## cubic CdKF3 (space group Pm-3m), same cell size and shape as RbCdF3
r²SCAN results
median optical transition energy: 14.03 eV

## MgVI4 (magnesium vanadium iodide) (space group P2/m)
PBEsol+DMFT results
largest long-lived d-shell local moment in the paramagnetic state: 3.020 μB
largest instantaneous d-shell moment m_inst: 3.110 μB

## ordered Ir3In0.5Al0.5 (space group P4/mmm)
LDA results
theoretical band gap: 0.00 eV

## CrFe3S6 (space group R-3)
HSE results
maximum spin magnetic moment on a single atom: 2.789 μB

## Lu3FeO6 (lutetium iron oxide) (space group Cmc21)
HSE results
theoretical band gap: 4.09 eV

## NbPt (space group Pm-3m)
r2SCAN+rVV10 results
ΔEf: -0.31 eV/atom

## Hg4SSe2Te (space group Pmm2), at 2 GPa
LDA results
volume per atom: 27.7 Å^3/atom

## intermetallic CoNi5 (space group Amm2)
HSE03 results
DOS within ~0.2 eV of EF: 0.423 states/eV per atom
spin polarisation of the electronic states near the Fermi level: -49.71 %
maximum spin magnetic moment on a single atom: 2.162 μB

## intermetallic TiPdAu (space group I4mm), under uniaxial strain of -1% in the [110] direction
r²SCAN results
a-axis length: 3.340 Å
lattice constant c: 8.565 Å
volumetric mass density: 12.21 g/cm^3
average nearest-neighbor distance: 2.710 Å
shortest Pd–neighbor distance in the first coordination shell: 2.691 Å
distance from palladium to the furthest atom in its first coordination sphere: 2.971 Å

## AlOBr (space group Pmmn)
PET-OMAD-S+D3(BJ) (machine-learned potential) results
VRH shear modulus G: 41.63 GPa
polycrystalline Young's modulus (Hill): 101.6 GPa
ν (Hill average): 0.221

## intermetallic CoNi2Cu3Sn6 (space group P3m1), same cell size and shape as CoAu2Cu3Sn6
r²SCAN results
DOS within ~0.4 eV of EF: 0.536 states/eV per atom

## Al4GaP4As (space group R3m)
PET-OMAD-S (machine-learned potential) results
bulk modulus K: 79 GPa